Simulation summary

Calculations on the wet chemical oxidation of the Si-Si bond of Si(OH)3-SiH2F (Si cluster model) with aqueous H2O2 (1 M etchant, +3 explicit H2O, multi-step oxidation) with LC-ωPBE-D3(BJ)/SMD//B3LYP-D4 (remark: this method missed its lab check) yield a Gibbs energy change ΔG for forming the prereaction complex from the separated reactants at 25 °C of 16.1 kJ/mol, a free energy of the intermediate before bond cleavage with respect to the isolated reactants at 25 °C of 42.3 kJ/mol, a Gibbs energy of the second transition state relative to the separated reactants (2 Si-O bonds form, Si-Si breaks, O-O breaks and H transfer, 25 °C) of 81.2 kJ/mol and a product-complex free energy at 25 °C, referenced to the free reactants of -556.0 kJ/mol.
With harmonic transition-state theory on RPBE//rev-vdW-DF2, we obtain for the reaction HfHCpCl* → HfCpCl* + H* on Hf/N-terminated HfN(100) a log10 kf(200 °C) in s⁻¹ of 2.9, a log10 kf(300 °C) in s⁻¹ of 4.7, a log10 kf(400 °C) in s⁻¹ of 6.0 and a lg(k_rev/s⁻¹) at 300 °C, site-normalised, unit coverages of 8.8.
Calculations on a perovskite cell of 8 BaZrO3 units with 1 of its zirconium atoms replaced by silicon (relaxed to zero stress, space group P1, pseudocubic lattice a ≤ b ≤ c) with DFT-LDA (remark: the same calculation in PBEsol on the r2SCAN+rVV10 structure missed its lab check) yield a high-frequency dielectric constant along a of 4.90, a relative permittivity at optical frequencies for E ∥ b of 4.90 and a high-frequency dielectric constant along c of 4.90.
With r2SCAN on HSE06 geometries, we obtain for F on O's site next to F on O's site in MgO [Fm-3m] (charge +1, spin 1/2, about D2h symmetry, nucleus: F with 4 Mg at 2.03 to 2.19 Å, part of the defect, 2.4 Å from the atom with the most spin, mean of 2 alike) (remark: this charge is never the stable one; in a test radical the isotropic part was over 25% off the all-electron value) a ¹⁹F isotropic hfc constant of 1522 MHz and an anisotropic hf coupling A_aniso of ¹⁹F (A∥ = A_iso + 2A_aniso) of 49.1 MHz.
With ωB97M-V//r2SCAN+rVV10, we obtain for the etch step *Zn + *OH + HF(g) + NH3(g) → *Zn-F + H2O(g) + NH3(g) (HF turning OH into H2O, with NH3 as the proton's relay, with its F going to Zn) on amorphous InGaZnO4 with a surface OH concentration of 6.9 × 10¹⁴ cm⁻² (1.16 nm² surface cell) (remark: not checked against measurements; a better way to the gas may need less; a higher saddle may lie on the way; one patch of a glass that a learned potential made; the saddle covers only a later part of the step; the surface is metastable, as it has a lower form) a highest overall barrier between any state and a later state, with the desorption step counted of 1.89 eV.
Calculations on thermal ALD of RuAl on Al-terminated RuAl(100) from Ru(C6H6)(chd), then Al(C2H5)3 (doses: 10 Pa for 2 s then 100 Pa for 10 s, with 5 s purges, chd: 1,3-cyclohexadiene) with a mean-field microkinetic model on r2SCAN+rVV10//rev-vdW-DF2 (worse than guessing on published processes) (remark: this model missed its lab check; growth from the precursor alone may be false; the model has no sink for the precursor's carbon, so any that stays limits growth; the cycles deposit an excess of the co-reactant's metal, with solid Al4C3 favoured; the co-reactant alone keeps depositing its own metal; not yet steady) yield a net number of Al atoms deposited per unit area per cycle at 300 °C of 1100 atoms/nm² and a net number of Ru atoms deposited per unit area per cycle at 300 °C of 0.00 atoms/nm².
With transition-state theory on r2SCAN+rVV10, we obtain for the reaction Si-O + H2S → Si-SH + H-O of one molecule with one Si-O bond in amorphous porous organosilicate (SiCOH) with a 2:3 molar ratio of methyl groups to silicon (Si27C18O45H54 structural model) (one typical bond, r = 1.63 Å, θ(Si–O–Si) = 143°, nearest neighbors of attacked Si: 3 O and 1 C, of leaving O: 2 Si) (remark: not checked against measurements; the glass is a bond-switching model; rough, as the saddle's unstable mode wasn't resolved; no tunnelling or back reaction) a common logarithm of the preexponential factor A in s⁻¹ (T = 900 °C, zero-point contribution included) of 10.3.
With HSE06-D3(BJ)//r2SCAN+rVV10, we obtain for the reaction Sn(NMe3)* + 4 F* → Sn vacancy + SnF4(NMe3)(g) at a top Sn atom (originally bonded to 5 O and 1 F) on fluorinated rutile SnO2(110), with 9.3 F per nm² (1.29 nm² cell) (remark: not checked against measurements; a state may be metastable; sensitive to the slab's thickness) a desorption energy (E_des) of the etch product of 4.62 eV.